* clean Mo(110) surface, reaction MoCl5 → MoCl4* + Cl* at a full inhibitor layer of hexanethiol (bound by HexSH → C6H13S* + ½ H2; 5.9 per nm²), 1.54 nm² periodic slab model: optB88-vdW//r2SCAN+rVV10 (remark: not checked against measurements; its electronic state is in doubt; the inhibitors move aside, over an unknown barrier) reaction energy with the products still adsorbed, referenced to the separated reactants -0.49 eV
* wurtzite-structure (B4) CoO(0001) with 5.7 bridging OH per nm², standing in for the native oxide of cobalt, reaction HfCl4 → HfCl3* + Cl* at a full inhibitor layer of butylphosphonic acid (bound by BuPO3H2 → PC4H10O3* + H*; 2.8 per nm²), 1.40 nm² periodic slab model: HSE06-D3(BJ)//r2SCAN+rVV10 (remark: not checked against measurements; other bonds change too) reaction energy with the products still adsorbed, referenced to the separated reactants -1.81 eV
* F/TiN(111) (1 ML, adsorbed at the next-layer N sites), reaction F* + Hf(NEtMe)4 → NEtMe* + HfF(NEtMe)3 (Hf(NEtMe)4 = tetrakis(ethylmethylamido)hafnium), 0.93 nm² periodic slab model: RPBE//r2SCAN+rVV10 (remark: not checked against measurements) reaction energy with the products still adsorbed, referenced to the separated reactants 2.00 eV, reaction energy to the fully separated products, referenced to the separated reactants 1.15 eV, by-product desorption energy -0.84 eV
* clean W(110) surface, reaction SiH2(NEt2)2 → SiH(NEt2)2* + H* (SiH2(NEt2)2 = bis(diethylamino)silane) at a full inhibitor layer of aniline (bound by aniline → C6H6N* + ½ H2; 2.7 per nm²), 1.48 nm² periodic slab model: optB88-vdW//r2SCAN+rVV10 (remark: not checked against measurements) reaction energy with the products still adsorbed, referenced to the separated reactants -0.64 eV
* amorphous WO₃ with an OH density of 4.1 nm⁻², as a model of native W oxide, reaction C5H13O3Si* + H* → C5H14O3Si at a full inhibitor layer of trimethoxy(propyl)silane (bound by Si(nPr)(OMe)3 + H* → SiC5H13O2* + CH4O; 2.0 per nm²), 1.46 nm² periodic slab model: HSE06-D3(BJ)//r2SCAN+rVV10 (remark: r2SCAN+rVV10 missed its lab check on layers' densities and losses; one patch of a glass that a learned potential made; other bonds change too; the reference surface relaxed to a lower form) ΔEr (gaseous product desorbed) 2.22 eV, by-product desorption energy 1.74 eV
* clean Ru(0001) surface, reaction [C6H5O]* + Hf(NMe2)4 → NMe2* + [C6H5O]Hf(NMe2)3* (Hf(NMe2)4 = tetrakis(dimethylamido)hafnium) at a full inhibitor layer of phenol (bound by phenol → C6H5O* + ½ H2; 2.5 per nm²), 1.57 nm² periodic slab model: r2SCAN+rVV10 (remark: not checked against measurements) reaction energy with the products still adsorbed, referenced to the separated reactants -0.56 eV
* amorphous HfO₂ surface with an OH density of 6.7 nm⁻², reaction FC6H4NH2* → FC6H4NH2 at a full inhibitor layer of FC6H4NH2 (bound by FC6H4NH2 + OH* → C6H5NF* + H2O; 3.3 per nm²), 1.19 nm² periodic slab model: ωB97M-V//r2SCAN+rVV10 (remark: r2SCAN+rVV10 missed its lab check on layers' densities and losses; one patch of a glass that a learned potential made) reaction energy to the adsorbed products -0.03 eV, ΔEr (gaseous product desorbed) 1.37 eV, by-product desorption energy 1.41 eV
* amorphous SiO2 with 4.1 OH per nm², reaction RuCpEt(CO)2 → Ru(C5H5)Et(CO)* + CO (RuCpEt(CO)2 = dicarbonyl(cyclopentadienyl)(ethyl)ruthenium) at a full inhibitor layer of bis(dimethylamino)dimethylsilane (bound by SiMe2(NMe2)2 + H* → SiC4H12N* + C2H7N; 2.1 per nm²), 1.45 nm² cell: rev-vdW-DF2//r2SCAN+rVV10 (remark: not checked against measurements; one patch of a glass that a learned potential made; the slab has a lower form) reaction energy with the products still adsorbed, referenced to the separated reactants 2.10 eV, reaction energy to the fully separated products, referenced to the separated reactants 2.24 eV
* amorphous Al₂O₃ surface with an OH density of 7.2 nm⁻², reaction O-H* + GaCl3 → O-GaCl2* + HCl at a full inhibitor layer of aniline (bound by aniline + OH* → C6H6N* + H2O; 4.5 per nm²), 1.11 nm² periodic slab model: optB88-vdW//r2SCAN+rVV10 (remark: not checked against measurements; one patch of a glass that a learned potential made; the slab has a lower form) reaction energy with the products still adsorbed, referenced to the separated reactants 0.10 eV, reaction energy to the fully separated products, referenced to the separated reactants -0.33 eV
* amorphous Ta₂O₅ surface with an OH density of 4.7 nm⁻², reaction MoCl5 → MoCl4* + Cl* at a full inhibitor layer of butanethiol (bound by BuSH + OH* → C4H9S* + H2O; 3.1 per nm²), less one molecule per cell,, 1.27 nm² periodic slab model: HSE06-D3(BJ)//r2SCAN+rVV10 (remark: not checked against measurements; in the adsorbed product the ligand only bridges to the surface; one patch of a glass that a learned potential made; other bonds change too; the inhibitors move aside, over an unknown barrier; the slab has a lower form) reaction energy with the products still adsorbed, referenced to the separated reactants -2.37 eV
* amorphous Si₃N₄ film surface with NH₂ and NH site densities of 4.3 and 4.3 nm⁻², respectively, reaction C4H7O2* + H2O → nPrCOOH + OH* at a full inhibitor layer of butanoic acid (bound by nPrCOOH + NH2* → C4H7O2* + NH3; 4.3 per nm²), 1.16 nm² periodic slab model: ωB97M-V//r2SCAN+rVV10 (remark: r2SCAN+rVV10 missed its lab check on layers' densities and losses; its edge-sharing tetrahedra may be unusually reactive; one patch of a glass that a learned potential made; the slab has a lower form) reaction energy with the products still adsorbed, referenced to the separated reactants -0.34 eV, reaction energy to the fully separated products, referenced to the separated reactants 0.30 eV, by-product desorption energy 0.64 eV
* clean Co(0001) surface, reaction Si(nPr)(OMe)3 → Si(nPr)(OMe)2* + OMe* (Si(nPr)(OMe)3 = trimethoxy(propyl)silane), 1.47 nm² periodic slab model: RPBE//r2SCAN+rVV10 (remark: not checked against measurements) ΔE_rxn (separated reactants → adsorbed products, surface annealed) 0.81 eV
* Si0.5Ge0.5(100), with OH on each dimer's Si and H on its Ge, on alternate sides of the row, reaction Ge-H* + MoOCl4 → Ge-MoOCl3* + HCl, 1.22 nm² cell: r2SCAN+rVV10 (remark: not checked against measurements; one random arrangement of the alloy) reaction energy with the products still adsorbed, referenced to the separated reactants -1.02 eV, reaction energy to the fully separated products, referenced to the separated reactants -0.99 eV, by-product desorption energy 0.03 eV
* H-passivated Si(100)-2×1 with each dimer atom bonded to one H, reaction C4H10O3P* + H2 → BuPO3H2 + H* at a full inhibitor layer of butylphosphonic acid (bound by BuPO3H2 + H* → PC4H10O3* + H2; 5.1 per nm²), 1.18 nm² periodic slab model: HSE06-D3(BJ)//r2SCAN+rVV10 (remark: r2SCAN+rVV10 missed its lab check on layers' densities and losses) reaction energy to the fully separated products, referenced to the separated reactants 1.61 eV
* bare W-terminated WC(0001), reaction MoO2Cl2 → MoO2Cl* + Cl* at a full inhibitor layer of (dimethylamino)trimethylsilane (bound by SiMe3(NMe2) → SiC4H12N* + CH3*; 1.1 per nm²), 0.88 nm² periodic slab model: rev-vdW-DF2//r2SCAN+rVV10 (remark: not checked against measurements) reaction energy with the products still adsorbed, referenced to the separated reactants -4.27 eV
* bare NiSi(010), in the setting Pnma, whose b is the shortest axis, reaction RuCp2 → C10H9Ru* + H* (by C-H scission; RuCp2 = bis(cyclopentadienyl)ruthenium), 1.13 nm² cell: RPBE//r2SCAN+rVV10 (remark: not checked against measurements; the slab has a lower form) reaction energy with the products still adsorbed, referenced to the separated reactants 0.76 eV